Computed values

formula  symmetry  system  theory  remark  ⁹¹Zr isotropic hyperfine coupling constant [MHz]
monoclinic ZrO2  P21/c  Mn on Zr's site, charge +1, spin 2, about C1 symmetry, nucleus: Zr with 7 O at 2.04 to 2.28 Å, 3.14 Å from the atom with the most spin  r2SCAN on HSE06 geometries  hardly checked against measurements for such a metal; the isotropic part is numerically unsure by about 3 MHz; the isotropic part lacks core polarization; in a test radical the isotropic part was over 25% off the all-electron value  -3.17